Computed values

Calculations on dissociation of adsorbed SiF2I2 into SiF2I* and I* on Si-terminated Mo5Si3(110) with rev-vdW-DF2 (remark: this method missed its lab check) yield an activation barrier from the adsorbed reactant of 0.14 eV and an energy of the transition state relative to the gas-phase reactant of -0.45 eV.
With rev-vdW-DF2, we obtain for the reaction Ir(MeCp)(cod)* → Ir(cyclo[CCH2CH2CHCHCH2CH2CH])(MeCp)* + H* on Ir(111) precovered with 3.7 NH per nm² (1.61 nm² cell, cod: 1,5-cyclooctadiene) (remark: this method missed its lab check on clean surfaces' barriers; the layer has a lower arrangement that the search missed; the search may have missed a lower arrangement of the layer) an activation barrier from the adsorbed reactant of 1.04 eV.
With r2SCAN+rVV10//rev-vdW-DF2, we obtain for the elementary step *SiHI3 → *SiHI2 + *I on tetragonal-phase MoSi2(110) with mixed Mo/Si termination (remark: the same calculation in rev-vdW-DF2 missed its lab check; it probably has a faster way to split; further bonds break past the saddle) an activation barrier from the adsorbed reactant of 0.31 eV and an energy of the transition state relative to the gas-phase reactant of -2.68 eV.
With r2SCAN+rVV10//rev-vdW-DF2, we obtain for the reaction Zr(cyclo[CCHCHCHCH])(N(CH3)2)3* → Zr(N(CH3)2)3* + cyclo[CCHCHCHCH]* on Al-terminated D023-ZrAl3(110) (remark: the same calculation in rev-vdW-DF2 missed its lab check) an activation barrier from the adsorbed reactant of 0.75 eV.
With r2SCAN+rVV10//rev-vdW-DF2, we obtain for CH3CH2OH* dissociation to CH3CHOH* + H* on CH2CHCHCH2/Ru(0001) with 2.0 CH2CHCHCH2 species/nm² (surface cell area 1.02 nm²) (remark: the same calculation in rev-vdW-DF2 missed its lab check on clean surfaces' barriers) an activation barrier from the adsorbed reactant of 0.70 eV and a reverse activation barrier from the separately adsorbed products of 1.00 eV.
Calculations on SiH3CH3(a) → SiH2CH3(a) + H(a) on Si-terminated C54-TiSi2(111) with 8.8 atoms/nm² of predeposited Si (surface cell area 1.36 nm²) with optB88-vdW//rev-vdW-DF2 (remark: the same calculation in rev-vdW-DF2 missed its lab check on clean surfaces' barriers) yield an activation barrier from the adsorbed reactant of 1.00 eV, a reverse activation barrier from the separately adsorbed products of 1.52 eV and an energy of the transition state relative to the gas-phase reactant of 0.62 eV.
Calculations on the conversion of surface-bound HCOOH to surface-bound HCOO and one H adatom on Rh(111) with acac preadsorbed at an areal density of 1.3 nm⁻² (1.57 nm² cell, acac: acetylacetonate) with optB88-vdW//rev-vdW-DF2 (remark: the same calculation in rev-vdW-DF2 missed its lab check on clean surfaces' barriers) yield an activation barrier from the adsorbed reactant of 0.43 eV and a reverse activation barrier from the separately adsorbed products of 1.07 eV.
Calculations on the reaction Ru(C6H6)(chd)* → Ru(chd)* + C6H6* on Al-terminated RuAl(100) precovered with 1.2 chd per nm² (1.61 nm² cell, chd: 1,3-cyclohexadiene) with RPBE//rev-vdW-DF2 (remark: DFT didn't follow the whole path; the reactant is unbound in this method, so this means little) yield an activation barrier from the adsorbed reactant of 2.21 eV.
With r2SCAN+rVV10//rev-vdW-DF2, we obtain for HfBr4(a) → HfBr3(a) + Br(a) on HfN(100)-Hf/N (remark: the same calculation in rev-vdW-DF2 missed its lab check) an activation barrier from the adsorbed reactant of 0.91 eV and an energy of the transition state relative to the gas-phase reactant of -4.24 eV.
Calculations on the elementary step CH3N(CH2)CH2CH2N(CH3)CH3* + * → CH3N(CH3)CH2CH2NCH3* + CH2* on Al-terminated NiAl(100) with r2SCAN+rVV10//rev-vdW-DF2 (remark: the same calculation in rev-vdW-DF2 missed its lab check; the program warned about an electronic state) yield an activation barrier from the adsorbed reactant of 0.94 eV.
Calculations on the reaction HBr* → Br* + H* on Sc/Si-terminated ScSi(010) (axes c < a < b) with rev-vdW-DF2 (remark: this method missed its lab check; the saddle is mainly another motion than the bond's breaking) yield an activation barrier from the adsorbed reactant of 0.03 eV and an energy of the transition state relative to the gas-phase reactant of -0.44 eV.
With rev-vdW-DF2, we obtain for transfer of H from adsorbed Mo((CH3)3CN)2Cl2 to the surface, giving Mo(CH3C(CH2)(CH3)N)((CH3)3CN)Cl2* and H*, on Mo(110) carrying 11.4 Si per nm² (surface cell area 1.75 nm²) (remark: this method missed its lab check on clean surfaces' barriers; the surface itself rearranges; an adsorbed state may be short-lived) an activation barrier from the adsorbed reactant of 1.77 eV.